Computed values

## triclinic Mg2Zn3CdO6 [P1]
HSE06 results
remark: doubtful: it includes the strain energy of another functional's geometry
energy of mixing from MgZn2O3 and MgCd2O3 in the Cc structure: 11.43 meV/atom